DFT results

Sc2WB6 (No. 191) / PET-OMAD-S (machine-learned potential) (remark: without LO-TO splitting) / ω_max(Γ): 880 cm⁻¹
dimagnesium titanate (No. 12), with the lattice vectors of Mg2HfO4 / HSE06 / average nearest-neighbor distance ⟨dNN⟩: 1.989 Å / avg. NN distance at the Ti site (6 neighbors): 2.042 Å